Calculated properties

Formula	Symmetry	System	Method	Remark	Defect formation enthalpy ΔHf [eV]
Fe3Sn7	Im-3m	neutral C interstitial, 40-atom cell, Sn-rich	r2SCAN+SOC	-	2.4
ScZr2Zn3 intermetallic	P4/mmm	neutral Zn vacancy (next to 4 Sc and 4 Zr), 24-atom supercell, elemental reference states	vdW-DF-cx	doubtful: it includes the strain energy of another functional's geometry	1.9
As3 S1 Sn4	Cmmm	neutral As vacancy (site 2 of 2), 32-atom supercell, elemental reference states	r2SCAN	-	0.7
niobium osmium antimonide NbOsSb	F-43m	neutral Os-on-Sb antisite defect, 24-atom supercell, elemental reference states	MS1	-	3.9